| compound | case | method | remark | result |
|---|---|---|---|---|
| amorphous InGaO_x (In/Ga = 1/1) | O atom (neighbours In at 2.05 Å (which has 4 O), In at 2.16 Å (5 O), In at 2.31 Å (6 O), In at 2.35 Å (6 O); 2.18 Å from the defect) at an O vacancy (charge +2; the missing O was bonded to 3 In and 1 Ga; nearest metals In at 2.4 Å, In at 2.4 Å, Ga at 2.5 Å, In at 2.6 Å and Ga at 3.1 Å) | HSE06 on r²SCAN geometries | such values missed their lab check; a learned potential made the glass; includes a lasting rearrangement of the glass | quadrupole coupling C_Q of ¹⁷O 1.79 MHz; field-gradient asymmetry η 0.64 |
| amorphous Ga2O3 | O atom (bonded to 3 Ga; 2.50 Å from the defect) at an O vacancy (charge 0; the missing O was bonded to 3 Ga; nearest metals Ga at 1.4 Å, Ga at 1.5 Å, Ga at 2.3 Å, Ga at 3.3 Å and Ga at 3.3 Å) | LAK on r²SCAN geometries | such values missed their lab check; a learned potential made the glass | quadrupole coupling C_Q of ¹⁷O -4.36 MHz |
| In-Ga-Zn oxide (amorphous, 3:2:1 metal atomic ratio) | O atom (bonded to 3 In and 1 Ga; to 2 In and 1 Ga without the defect; 3.89 Å from the defect) at an O vacancy (charge +2; the missing O was bonded to 1 In and 2 Ga; nearest metals Ga at 1.9 Å, Ga at 2.1 Å, In at 2.1 Å, In at 3.3 Å and Ga at 3.5 Å) | HSE06 on r²SCAN geometries | such values missed their lab check; a learned potential made the glass; includes a lasting rearrangement of the glass | quadrupole coupling C_Q of ¹⁷O 4.51 MHz |
| amorphous InGaZnO4 of low density (4.75 g/cm³) | O atom (bonded to 2 In and 1 Zn; to 2 In and 2 Zn without the defect; 2.72 Å from the defect) at an O vacancy holding one H (charge -1; as H on metal; the missing O was bonded to 3 In; nearest metals In at 1.7 Å, In at 1.7 Å, In at 2.2 Å, Zn at 3.1 Å and Zn at 3.3 Å) | r2SCAN | such values missed their lab check; a learned potential made the glass; it may ionize in a larger cell; metals trap two of the electrons, and in HSE06 such forms are almost never as stable as charge +1 | quadrupole coupling C_Q of ¹⁷O 3.44 MHz; field-gradient asymmetry η 0.57 |
| amorphous InGaO_x (In/Ga = 2/1) | O atom (bonded to 3 In at 2.03 to 2.09 Å), defect-free, quenched sample 5 | HSE06 on r²SCAN geometries | such values missed their lab check; a learned potential made the glass | quadrupole coupling C_Q of ¹⁷O 5.89 MHz |
| In-Ga-Zn oxide (amorphous, 1:4:1 metal atomic ratio) | O atom (neighbours Ga at 1.84 Å (which has 4 O), Ga at 1.88 Å (5 O), Zn at 1.94 Å (5 O); 2.48 Å from the defect) at interstitial H (charge -1; as H on metal; nearest metals Ga at 1.7 Å, Ga at 1.8 Å, Ga at 2.7 Å, Ga at 2.9 Å and Zn at 3.2 Å) | LAK on r²SCAN geometries | such values missed their lab check; a learned potential made the glass; usually not the lowest form at this charge | quadrupole coupling C_Q of ¹⁷O 5.06 MHz; field-gradient asymmetry η 0.64 |
| amorphous GaZnO_x (Ga/Zn = 5/1) | O atom (bonded to 2 Ga and 1 Zn; to 3 Ga and 1 Zn without the defect; 3.97 Å from the defect) at an O vacancy (charge 0; the missing O was bonded to 3 Ga; nearest metals Ga at 1.5 Å, Ga at 1.7 Å, Ga at 2.4 Å, Ga at 3.1 Å and Ga at 3.4 Å) | HSE06 on r²SCAN geometries | such values missed their lab check; a learned potential made the glass | quadrupole coupling C_Q of ¹⁷O 2.15 MHz |
| amorphous In-Ga-Zn oxide (In:Ga:Zn = 2:1:2) | O atom (bonded to 1 Ga and 3 Zn at 1.87 to 2.18 Å), defect-free, quenched sample 7 | HSE06 on r²SCAN geometries | such values missed their lab check; a learned potential made the glass | quadrupole coupling C_Q of ¹⁷O 3.48 MHz |
| In-Ga-Zn oxide (amorphous, 1:2:1 metal atomic ratio) | O atom (bonded to 1 In and 2 Ga at 1.81 to 2.13 Å), defect-free, quenched sample 5 | r2SCAN | such values missed their lab check; a learned potential made the glass | quadrupole coupling C_Q of ¹⁷O 4.24 MHz; field-gradient asymmetry η 0.49 |
| In-Ga-Zn oxide (amorphous, 1:3:6 metal atomic ratio) | O atom (bonded to 4 Zn at 1.94 to 2.00 Å), defect-free, quenched sample 5 | HSE06 on r²SCAN geometries | such values missed their lab check; a learned potential made the glass | quadrupole coupling C_Q of ¹⁷O 1.66 MHz |
| amorphous InGaO_x (In/Ga = 1/2) | O atom (bonded to 1 In and 2 Ga at 1.82 to 2.17 Å), defect-free, quenched sample 3 | r2SCAN | such values missed their lab check; a learned potential made the glass | quadrupole coupling C_Q of ¹⁷O 4.35 MHz; field-gradient asymmetry η 0.53 |
| In-Ga-Zn oxide (amorphous, 2:1:3 metal atomic ratio) | O atom (bonded to 4 Zn; 3.29 Å from the defect) at interstitial H (charge -1; as a hydroxyl; nearest metals Zn at 2.3 Å, In at 2.5 Å, Zn at 2.6 Å, In at 2.8 Å and In at 2.8 Å) | LAK on r²SCAN geometries | such values missed their lab check; a learned potential made the glass; it may ionize in a larger cell; metals trap two of the electrons, and in HSE06 such forms are almost never as stable as charge +1 | quadrupole coupling C_Q of ¹⁷O -2.71 MHz |
| amorphous InZnO_x (In/Zn = 5/1) | O atom (bonded to 3 In and 1 Zn; 3.34 Å from the defect) at interstitial H (charge +1; as a hydroxyl; nearest metals In at 2.6 Å, In at 2.8 Å, In at 2.9 Å, In at 2.9 Å and In at 3.1 Å) | LAK on r²SCAN geometries | such values missed their lab check; a learned potential made the glass; the sign means little, as η is near 1 | quadrupole coupling C_Q of ¹⁷O 1.12 MHz |
| amorphous Ga-Zn oxide (Ga:Zn = 1:1) | O atom (bonded to 3 Ga and 1 Zn; to 3 Ga without the defect; 2.64 Å from the defect) at an O vacancy holding two H (charge +2; as one H on metal and a hydroxyl; the missing O was bonded to 2 Ga and 1 Zn; nearest metals Zn at 1.7 Å, Ga at 1.8 Å, Ga at 3.0 Å, Ga at 3.1 Å and Ga at 3.6 Å) | HSE06 on r²SCAN geometries | such values missed their lab check; a learned potential made the glass; includes a lasting rearrangement of the glass | quadrupole coupling C_Q of ¹⁷O 2.95 MHz |
| In-Ga-Zn oxide (amorphous, 10:1:1 metal atomic ratio) | O atom (bonded to 3 In and 1 Zn; 2.64 Å from the defect) at interstitial H (charge -1; as H on metal; nearest metals In at 1.8 Å, Zn at 2.2 Å, In at 2.8 Å, In at 3.2 Å and In at 3.2 Å) | r2SCAN | such values missed their lab check; a learned potential made the glass; usually not the lowest form at this charge; includes a lasting rearrangement of the glass | quadrupole coupling C_Q of ¹⁷O 1.84 MHz; field-gradient asymmetry η 0.88 |
| amorphous InZnO_x (In/Zn = 1/5) | O atom (bonded to 2 In and 2 Zn; 3.88 Å from the defect) at an O vacancy with one H 4.0 Å away (charge -1; as H on metal; the missing O was bonded to 4 Zn; the metals nearest to the vacant site are In at 1.9 Å, Zn at 2.0 Å, Zn at 2.0 Å, Zn at 2.0 Å and In at 3.2 Å) | HSE06 on r²SCAN geometries | such values missed their lab check; a learned potential made the glass; it may ionize in a larger cell; metals trap two of the electrons, and in HSE06 such forms are almost never as stable as charge +1 | quadrupole coupling C_Q of ¹⁷O -2.02 MHz |
| amorphous InZnO_x (In/Zn = 2/1) | O atom (neighbours Zn at 1.90 Å (which has 4 O), In at 2.07 Å (4 O), In at 2.10 Å (6 O); 3.11 Å from the defect) at an O vacancy holding two H (charge 0; as two H on metals; the missing O was bonded to 3 In and 1 Zn; nearest metals In at 2.0 Å, In at 2.1 Å, In at 2.4 Å, Zn at 2.7 Å and In at 3.3 Å) | HSE06 on r²SCAN geometries | such values missed their lab check; a learned potential made the glass | quadrupole coupling C_Q of ¹⁷O 4.70 MHz; field-gradient asymmetry η 0.65 |
| amorphous In2O3 | O atom (bonded to 3 In at 2.05 to 2.22 Å), defect-free, quenched sample 6 | r2SCAN | such values missed their lab check; a learned potential made the glass | quadrupole coupling C_Q of ¹⁷O 4.10 MHz; field-gradient asymmetry η 0.29 |
| amorphous InGaO_x (In/Ga = 1/5) | O atom (bonded to 3 Ga; 2.52 Å from the defect) at an O vacancy (charge +2; the missing O was bonded to 2 In and 2 Ga; nearest metals Ga at 1.7 Å, Ga at 2.2 Å, In at 2.5 Å, In at 2.9 Å and Ga at 3.1 Å) | HSE06 on r²SCAN geometries | such values missed their lab check; a learned potential made the glass; includes a lasting rearrangement of the glass | quadrupole coupling C_Q of ¹⁷O 3.78 MHz |
| amorphous GaZnO_x (Ga/Zn = 2/1) | O atom (bonded to 1 Ga and 2 Zn; 3.44 Å from the defect) at an O vacancy holding one H (charge -1; as H on metal; the missing O was bonded to 3 Ga; nearest metals Ga at 1.6 Å, Ga at 1.7 Å, Ga at 2.2 Å, Zn at 3.3 Å and Ga at 3.5 Å) | LAK on r²SCAN geometries | such values missed their lab check; a learned potential made the glass; metals trap two of the electrons | quadrupole coupling C_Q of ¹⁷O 5.21 MHz |
| amorphous GaZnO_x (Ga/Zn = 1/5) | O atom (bonded to 3 Zn; 3.52 Å from the defect) at an O vacancy holding two H (charge +2; as one H on metal and a hydroxyl; the missing O was bonded to 4 Zn; nearest metals Zn at 1.9 Å, Zn at 1.9 Å, Zn at 2.3 Å, Zn at 2.9 Å and Zn at 3.1 Å) | LAK on r²SCAN geometries | such values missed their lab check; a learned potential made the glass | quadrupole coupling C_Q of ¹⁷O 3.81 MHz |
| amorphous InGaO_x (In/Ga = 3/1) | O atom (bonded to 3 In; 2.75 Å from the defect) at an O vacancy holding two H (charge +2; as one H on metal and a hydroxyl; the missing O was bonded to 4 In; nearest metals In at 2.2 Å, In at 2.2 Å, In at 2.2 Å, In at 2.7 Å and In at 3.8 Å) | LAK on r²SCAN geometries | such values missed their lab check; a learned potential made the glass | quadrupole coupling C_Q of ¹⁷O 2.99 MHz |
| In-Ga-Zn oxide (amorphous, 3:1:1 metal atomic ratio) | O atom (bonded to 2 In, 1 Ga and 1 Zn at 1.94 to 2.27 Å), defect-free, quenched sample 7 | r2SCAN | such values missed their lab check; a learned potential made the glass; the sign means little, as η is near 1 | quadrupole coupling C_Q of ¹⁷O 2.00 MHz; field-gradient asymmetry η 0.91 |
| amorphous InZnO_x (In/Zn = 1/1) | O atom (bonded to 1 In and 3 Zn at 1.97 to 2.11 Å), defect-free, quenched sample 6 | HSE06 on r²SCAN geometries | such values missed their lab check; a learned potential made the glass; the sign means little, as η is near 1 | quadrupole coupling C_Q of ¹⁷O -2.57 MHz |
| In-Ga-Zn oxide (amorphous, 2:3:1 metal atomic ratio) | O atom (bonded to 2 In and 1 Ga; 2.69 Å from the defect) at interstitial H (charge -1; as a hydroxyl; nearest metals Ga at 2.4 Å, Ga at 2.5 Å, In at 2.6 Å, Ga at 2.7 Å and In at 2.9 Å) | LAK on r²SCAN geometries | such values missed their lab check; a learned potential made the glass; it may ionize in a larger cell; metals trap two of the electrons, and in HSE06 such forms are almost never as stable as charge +1 | quadrupole coupling C_Q of ¹⁷O 4.99 MHz |
| In-Ga-Zn oxide (amorphous, 5:1:6 metal atomic ratio) | O atom (bonded to 4 Zn; 3.13 Å from the defect) at an O vacancy (charge 0; the missing O was bonded to 2 In and 2 Zn; nearest metals In at 1.6 Å, In at 1.9 Å, Zn at 2.3 Å, Zn at 2.7 Å and Zn at 2.9 Å) | HSE06 on r²SCAN geometries | such values missed their lab check; a learned potential made the glass | quadrupole coupling C_Q of ¹⁷O 1.78 MHz |
| amorphous GaZnO_x (Ga/Zn = 1/2) | O atom (bonded to 1 Ga and 3 Zn; 3.32 Å from the defect) at an O vacancy holding one H (charge -1; as H on metal; the missing O was bonded to 1 Ga and 3 Zn; nearest metals Ga at 1.7 Å, Zn at 1.9 Å, Zn at 2.1 Å, Zn at 2.3 Å and Ga at 3.5 Å) | HSE06 on r²SCAN geometries | such values missed their lab check; a learned potential made the glass; metals trap two of the electrons, and in HSE06 such forms are almost never as stable as charge +1 | quadrupole coupling C_Q of ¹⁷O 2.75 MHz |
| amorphous InZnO_x (In/Zn = 1/3) | O atom (bonded to 2 In and 2 Zn at 1.99 to 2.27 Å), defect-free, quenched sample 6 | r2SCAN | such values missed their lab check; a learned potential made the glass | quadrupole coupling C_Q of ¹⁷O 2.43 MHz; field-gradient asymmetry η 0.37 |